| crystal | space group | system | method | remark | net magnetization [Bohr magnetons per atom] |
|---|---|---|---|---|---|
| CoAs₂O₆ | P3̄1m, no. 162 | - | DFT (LDA) | not the ground state | 0.33 |
| MnPd₂PtO₆ | Cmmm, no. 65 | -0.75% biaxial strain in the (001) plane | WC | - | 0.44 |
| RbOsF₆ | R3̄m, no. 166 | - | r2SCAN+D3(BJ) | - | 0.38 |
| Nb₃Co₂Al₃ | P6̄2m, no. 189 | - | DFT-PBEsol | - | 0.20 |
| FeSn | Cmmm, no. 65 | - | BEEF-vdW | - | 1.01 |
| CsFeF₆ | R3̄m, no. 166 | - | PBEsol+U | - | 0.38 |
| Ti₃Ag₅ | Amm2, no. 38 | - | DFT-PBEsol | - | 0.28 |
| MgMn2O3 | Immm | on the lattice of MgCu2O3 | vdW-DF-cx | - | 1.52 |
| VCrO2 | R-3m | on the lattice of VMoO2 | DFT (r2SCAN) | - | 1.22 |
| YScCuNi | F4̄3m, no. 216 | on the lattice of YScIrNi | SCAN | - | 0.00 |
| SrIr2O6 | P-31m | - | M06-SX | - | 0.00 |
| TiReS3Se | P3m1 | - | r2SCAN+D3(BJ) | - | 0.12 |